DFT results

Calculations on FeCoSi (P-3m1, no. 164) with PBE yield an E_form of -0.40 eV per atom.

With r²SCAN, we obtain for TlOs2O4(PO4) (P1) an E_form of -1.45 eV per atom.

With r2SCAN+rVV10, we obtain for Ni2O(CN2) (P-6m2) an E_form of -0.36 eV per atom.

With PBE, we obtain for MgIr3 (P6_3/mmc, no. 194) an E_form of -0.05 eV per atom.

Calculations on LiFeSiO4 (I-4, no. 82) with r2SCAN+U yield an E_form of -2.42 eV per atom.

Calculations on calcium selenogallate (Cc, no. 9) with r2SCAN+D3 yield an E_form of -1.09 eV per atom.

With r2SCAN+rVV10, we obtain for RbK2Br3 (I4/m, no. 87) an E_form of -1.94 eV per atom.

With r²SCAN, we obtain for RhPd2Be3 (P4/mmm, no. 123) an E_form of -0.66 eV per atom.

Calculations on ReBe20B2 (Fd-3m, no. 227) with r²SCAN yield an E_form of 0.00 eV per atom.

Calculations on L12 Zr3In with r²SCAN yield an E_form of -0.30 eV per atom.

With r²SCAN, we obtain for TcAs (Pnma, no. 62) an E_form of -0.24 eV per atom.

Calculations on Ca2CoFeO6 (P2_1/c, no. 14) with r2SCAN+U yield an E_form of -2.06 eV per atom.

Calculations on TbYCl6 (P-6, no. 174) with vdW-DF-cx yield an E_form of -2.49 eV per atom.

With r2SCANh, we obtain for FLiBe (I-42m, no. 121) an E_form of -3.30 eV per atom. Experimentally, Li2BeF4 (R-3) has a formation enthalpy of -544.25 kcal/mol (298 K).

Calculations on B-tantala with r2SCAN+U yield an E_form of -3.20 eV per atom. As measured, Ta2O5 (phase not stated) has a formation enthalpy of -488.8 kcal/mol (298 K, combustion calorimetry).

With r²SCAN, we obtain for LiLuIn (P63/mmc) an E_form of -0.37 eV per atom.